Computed values

At the DFT (r2SCAN) level, a Zn atom (bonded to 4 O; 3.44 Å from the defect) at an O vacancy holding two H (charge +2; as one H on metal and a hydroxyl; the missing O was bonded to 1 Ga and 3 Zn; nearest metals Ga at 1.7 Å, Zn at 2.1 Å, Zn at 2.1 Å, Zn at 2.3 Å and Zn at 3.4 Å) in gallium zinc oxide (amorphous, 1 Ga per 5 Zn) (remark: such values missed their lab check; a learned potential made the glass; the sign means little, as η is near 1) shows an electric quadrupole interaction constant C_Q(⁶⁷Zn) of -14.5 MHz and an asymmetry parameter η of the electric field gradient tensor of 0.97. At the HSE06 on r²SCAN geometries level, a Zn atom (bonded to 4 O; to 5 O without the defect; 3.40 Å from the defect) at an O vacancy holding one H (charge -1; as H on metal; the missing O was bonded to 1 Ga and 3 Zn; nearest metals Zn at 1.8 Å, Zn at 1.9 Å, Ga at 2.3 Å, Zn at 2.4 Å and Zn at 3.3 Å) in gallium zinc oxide (amorphous, 1 Ga per 2 Zn) (remark: such values missed their lab check; a learned potential made the glass; metals trap two of the electrons, and in HSE06 such forms are almost never as stable as charge +1; includes a lasting rearrangement of the glass; the sign means little, as η is near 1) shows an electric quadrupole interaction constant C_Q(⁶⁷Zn) of -27.0 MHz. According to LAK on r²SCAN geometries, a Zn atom (bonded to 4 O at 1.96 to 2.06 Å) (the lower in coupling of 2 such) in indium zinc oxide (amorphous, 1 In per 5 Zn) (defect-free, quenched sample 4) (remark: such values missed their lab check; a learned potential made the glass) has an electric quadrupole interaction constant C_Q(⁶⁷Zn) of 35.0 MHz.